Simulation summary

Task: estimate the PBE+D3(BJ) result for monoclinic RePtS4 (P2/m).
Answer: mean distance from the Re site to its 6 nearest neighbours 2.383 Å

Q: What does rev-vdW-DF2 give for Re4S2SeTe5 (Pm)?
A: The mean distance from the Re site to its 6 nearest neighbours is 2.641 Å.

Task: estimate the rev-vdW-DF2 result for NbReSe2Te2 (P2/m).
Answer: mean distance from the Re site to its 6 nearest neighbours 2.676 Å